Calculated properties

When AuCu3-type YSn3 (Pm-3m) (with the lattice vectors of YIn3) is calculated with GGA-PBE, the bulk elastic modulus is 70 GPa.

When WRuSi (tungsten ruthenium silicide) (F-43m) is calculated with MACE-MPA-0 (machine-learned potential), the bulk elastic modulus is 269 GPa.

When W5MoN6 (tungsten molybdenum nitride) (P-6m2) is calculated with PET-OMat-S (machine-learned potential), the bulk elastic modulus is 361 GPa.

When Sr2TiBiO6 (strontium titanium bismuth oxide) (P4/mmm) is calculated with LDA, the bulk elastic modulus is 161 GPa.

We ran PET-OMat-S (machine-learned potential) on intermetallic YBi2Pb (P4/mmm) and found that its bulk elastic modulus is 48 GPa.

We ran GGA-PBE on ordered CuIn0.5Al0.5O2 (P-3m1) and found that its bulk elastic modulus is 138 GPa.

When Al3NPSb (P3m1) is calculated with PET-MAD-S 1.6 (machine-learned potential), the bulk elastic modulus is 80 GPa.

We ran PET-OMat-S (machine-learned potential) on CaZrMn4Si4 (calcium zirconium manganese silicide) (C2/m) and found that its bulk elastic modulus is 130 GPa.

When CSi7 (P-43m) is calculated with LDA, the bulk elastic modulus is 114 GPa.

When RuPdNi2Ge4 (Pm) is calculated with SevenNet-0 (machine-learned potential), the bulk elastic modulus is 135 GPa.

When bct elemental tin (I4/mmm) is calculated with GGA-PBEsol, the bulk elastic modulus is 56 GPa. When it is measured, the bulk modulus is 56.65 GPa (body-centered tetragonal, high-pressure phase, extrapolated to zero pressure, diamond anvil XRD).

When Li2CoGeO4 (P2/m) is calculated with rigid-ion Morse (force field), the bulk elastic modulus is 134 GPa.